Simulation summary

trigonal Ta₂N (ditantalum nitride) (P-31m), (10-10)-oriented surface, top layer Ta₂N, then Ta₂N by DFT (r2SCAN) -> average surface formation energy 3.06 J/m2, mean direction-averaged surface stress (tensile positive) 0.7 N/m
orthorhombic CrMnZnS₄ (Imma), (001)-oriented surface, top layer Cr₂S₄, then Zn by DFT (r2SCAN) -> work function Φ 5.49 eV
monoclinic CoZnSr₃O₆ (C2/c), (110)-oriented surface, top layer O, then SrZn, O, Sr and O, from the bulk band edges by hybrid DFT (HSE06) -> electron affinity 2.36 eV
Ba3Cr2MoO9 (P63/mmc), (10-12) surface, ending in half a plane of Ba over BaO2, from the bulk band edges by r2SCAN+U -> valence band maximum below the vacuum level 3.38 eV
ScSi₀.₅Ge₀.₅ (Cmcm), random mixed crystal by DFT (r2SCAN) -> average nearest-neighbor distance d(Sc–Ge) 2.85 Å, average nearest-neighbor distance d(Sc–Si) 2.83 Å, average first-neighbour Ge–Ge interatomic distance 2.59 Å, average nearest-neighbor distance d(Ge–Si) 2.51 Å, average first-neighbour Si–Si interatomic distance 2.45 Å
tetragonal SnMg₂SiAs₄ (I-4), (001)-oriented surface, top layer half a plane of As, then MgSi and, on the other side, top layer half a plane of As, then MgSn by r2SCAN+rVV10 -> average surface formation energy 1.00 J/m2, occupied surface-state energy referenced to the valence band top 0.43 eV, unoccupied surface-state position below the conduction band edge 0.54 eV, mean direction-averaged surface stress (tensile positive) 1.1 N/m
rhombohedral Fe₃V₂Ge₂ (R3m), (01-15)-oriented surface, top layer Ge, then Fe and V, from the bulk band edges by DFT (r2SCAN) -> electron affinity 4.40 eV
orthorhombic Ga₄LaNaS₈ (Fddd), V_Na by r2SCAN with HSE06 band edges (remark: further charges may be stable) -> acceptor ionization energy (0/1−) 0.52 eV, (0/1−) acceptor level below the conduction band 2.70 eV
hexagonal SnCuLa₃S₇ (P6₃), (11-20)-oriented surface, top layer La, then La and 2 S, from the bulk band edges by DFT (r2SCAN) -> electron affinity 1.84 eV
Zr₀.₇₅Ti₀.₂₅ (P6₃/mmc), random mixed crystal by DFT (r2SCAN) -> atomic volume 21.9 Å³ per atom
orthorhombic Sc₂SrS₄ (Pnma), N_S, Wyckoff position 4c at (0.09, 0.25, 0.57), growth conditions giving the defect its lowest formation energy by r2SCAN with HSE06 band edges (remark: further charges may be stable) -> formation energy at the VBM for charge state +2 1.72 eV, formation energy at the VBM for charge state +1 2.12 eV, formation energy at the VBM for charge state -1 2.84 eV
BeCdSi2As4 (I-4), (101) surface, ending in As over Be, from the bulk band edges by hybrid DFT (HSE06) -> electron affinity 3.45 eV
zinc blende indium(III) arsenide, Crᵢ by r2SCAN+rVV10 with HSE06 band edges (remark: further charges may be stable) -> (2+/1+) double donor level above the valence band 0.09 eV, (2+/1+) double donor level below the conduction band 0.33 eV
TeOF2 (P21), F on O's site, site 2a at 0.2 0.54 0.94 by r2SCAN+rVV10 with HSE06 band edges (remark: further charges may be stable) -> (1+/1−) transition level above the valence band 3.53 eV, (1+/1−) transition level below the conduction band 2.16 eV
orthorhombic SrZrO₃ (strontium zirconium oxide) (Cmcm), (110)-oriented surface, top layer 2 O, then O, from the bulk band edges by hybrid DFT (HSE06) -> valence band maximum below the vacuum level 7.01 eV
monoclinic LiN₃ (lithium azide) (C2/m), (31-1)-oriented surface, top layer N, then LiN by DFT (r2SCAN) -> Δz of surface N (positive away from the slab center) 0.02 Å
BaMgTe2O7 (Ama2), interstitial H by hybrid DFT (HSE06) -> (1+/1−) transition level above the valence band 2.73 eV, (1+/1−) transition level below the conduction band 1.08 eV
α-gallium(III) nitride, Be_Ga-Be_Ga pair by DFT (r2SCAN) -> (1−/2−) double acceptor level above the valence band 0.71 eV
tetragonal SnZn₂Se₄ (I-4), Se_Zn, 2c position, (x, y, z) = (0, 0.5, 0.25) by hybrid DFT (HSE06) -> (2+/1+) double donor level above the valence band 0.21 eV, (2+/1+) double donor level below the conduction band 1.56 eV, (1+/0) donor level above the valence band 0.57 eV, donor ionization energy (1+/0) 1.20 eV, acceptor ionization energy (0/1−) 1.56 eV, (0/1−) acceptor level below the conduction band 0.21 eV
tolovkite (IrSbS) (P2₁3), (100)-oriented surface, top layer SbS, then Ir, from the bulk band edges by hybrid DFT (HSE06) -> electron affinity 3.66 eV
SrMg2As2 (P-3m1), (0001) surface, ending in Mg over As by r2SCAN+rVV10 -> average surface stress (f_xx + f_yy)/2 (positive in tension) 0.8 N/m
stibnite antimony(III) sulfide, (201)-oriented surface, top layer half a plane of S, then S (out of SbS), Sb (out of SbS), Sb and S, from the bulk band edges by hybrid DFT (HSE06) -> valence band maximum below the vacuum level 6.09 eV
monoclinic Te (tellurium) (C2/m), (110)-oriented surface, top layer Te, then Te and Te by r2SCAN+rVV10 -> Δz of surface Te (positive away from the slab center) -0.01 Å
Zr4Pd2O (Fd-3m), neutral O vacancy, O-rich by DFT (r2SCAN) -> defect formation energy 6.18 eV